{"formula": "α-cristobalite SiO2(101) with 4.9 single silanols per nm²", "case": "band of the O-H stretch of hydrogen-bonded OH2 bonded to Mg (one mode per cell) at the reacting site before the step Mg-O-H* + Hf(NMe2)4 → Mg-O-Hf(NMe2)3* + HNMe2 (earlier: MgCp2 binds at O-H and loses Cp as CpH, then H2O replaces the grafted group's Cp with OH, releasing CpH), 1.6 nm² cell", "xc": "DFT-PBEsol", "remark": "other bonds also changed, which the equation doesn't show", "mean length of the stretching bonds [Å]": 1.016}